Computed values

At the linear response in PBEsol level, the hafnium silicide Hf2Si [I4/mcm] shows an electron-phonon coupling λ of 0.24. According to HSE06, the lithium magnesium tin sulfide Li2MgSnS4 [I-4] has a calculated band gap of 3.6 eV.